Within r²SCAN, HfScZr in Cmcm is found to have an energy of formation of 0.0 eV/atom.